DFT results

B1 Pt6 Sb1 Sr2 in R-3m, aluminum-for-boron substitution (Al<sub>B</sub>), 1/4 substitution by GGA-PBEsol → substitution energy 1.22 eV
RhAl6Ge2 in P-62m, (10-10) surface, 11.6 Å film by HSE06 hybrid DFT → work function 3.75 eV
IrIn2 in Fm-3m by DFT-LDA → average DOS within approximately ±0.2 eV of the Fermi level 0.496 states/eV per atom, mean Fermi velocity ⟨v<sub>F</sub>⟩ 8.156 10⁵ m/s
Bi1 Cs1 I6 In1 Rb1 in R3 by GGA-PBEsol → hole effective mass (harmonic mean over directions) 0.084 m0, arithmetic mean of the Voigt and Reuss shear moduli 4.34 GPa, Hill-averaged Young's modulus 11.69 GPa, elastic modulus C<sub>11</sub> 21.07 GPa, elastic modulus C<sub>12</sub> 12.32 GPa, elastic modulus C<sub>13</sub> 10.95 GPa
LiZrCu2Au2 in Imm2 by HSE06 hybrid DFT → theoretical band gap E<sub>g</sub> 0.00 eV
Sc2TeSe in P-6m2, (11-20) surface, 9.7 Å film by r2SCAN meta-GGA → average DOS within approximately ±0.2 eV of the Fermi level 0.709 states/eV per atom
L12 Ni3Ge in Pm-3m, Mn substituting for Ge, 1 in 8 by r2SCAN+rVV10 → substitution energy 0.54 eV
F3 Na2 O4 S1 V1 in P-1, neutral vanadium-site vacancy (v<sub>V</sub>) (site 1 of 2), supercell size: 44 atoms by r2SCAN meta-GGA → average outward movement of the atoms coordinating the defect site 0.444 angstrom, maximum host-atom displacement 1.006 angstrom